| crystal | symmetry | case | method | remark | result |
|---|---|---|---|---|---|
| rhombohedral BiCsLiTl | R3m | - | HSE12 | - | average electron effective mass 0.26 m_0 |
| Ta3Mn2Pd | P4/mmm | - | DFT (PBEsol) | - | formation energy -0.2 eV/atom |
| Lu2C | R-3m | - | hybrid DFT (HSE06) | - | bulk modulus 79 GPa |
| monoclinic Ca4GeSe6Sn | C2/m | - | SevenNet-l3i5 (machine-learned potential) | - | lowest Γ-point phonon frequency excluding acoustic modes (imaginary reported as negative) -66.46 cm^-1 |
| trigonal Mg8SSe7 | P3m1 | - | hybrid DFT (HSE06) | - | calculated smallest direct gap 3.716 eV; directionally averaged hole effective mass (harmonic mean) 0.737 m_0 |
| UCdO4 | Cmmm | +1.6% uniaxial strain along [001] | DFT (PBEsol) | - | static dielectric constant 16 |
| chrysene (C18H12) | - | at 2 gigapascals | SCC-DFTB+LJ (tight binding) | doubtful | directionally averaged hole effective mass (harmonic mean) 6.349 m_0 |
| tetragonal Cl6Cs2HgPb | P4/mmm | ordering with P4/mmm symmetry, 67% of pairs unlike | DFT (r2SCAN) | - | energy relative to the ordered Fm-3m structure 6.104 meV/atom |